gallium(II) bromide in Pnna / r2SCAN+rVV10 / calculated Kane parameter Ep for the transition across the lowest direct bandgap: 0.00 eV
Cs7S4I8 in C222 / r2SCAN+rVV10 / volume per atom: 44.1 Å^3/atom